Simulation summary

formula & symmetry & case & functional & remark & (Φ$_{top}$ + Φ$_{bottom}$)/2 [eV] \\
\hline
Al3Sc & Pm-3m & free-standing 0.72 nm thick (110) film, 5 atomic layers, both faces Al-terminated, with 4.2 F atoms/nm² adsorbed in an ordered layer on the top face & RPBE on rescaled r2SCAN geometries & this method missed its lab check on elements' work functions & 3.97 \\